Formula	Symmetry	System	Theory	Remark	Substitution energy [eV]
TiPdPb	F-43m, #216	Al_Pb defect, site fraction 1/8	r2SCAN+rVV10	-	-0.28
RhZnSn	F-43m, #216	Al_Zn defect, site fraction 1/8	r2SCAN	-	-0.71
ferroelectric LiNbO3	R3c	Bi substituting for Li, 1 in 8	r2SCAN	doubtful	5.99
Ba2MgAu3Zn4	P-4m2, #115	Ag_Mg defect, site fraction 1/4	SevenNet-0 (machine-learned potential)	-	-0.03